When Zn-V co-doped wurtzite AlN with 4.17% Zn and 2.08% V on the cation sites (cell relaxed to zero stress, single Al45Zn2VN48 SQS, lowest-energy polarization inversion path found with no imposed uniformity, 48 f.u.) is calculated with HSE06 on r2SCAN+rVV10 geometries (remark: not checked against measurements), the polarisation switching barrier is 87.1 meV per formula unit.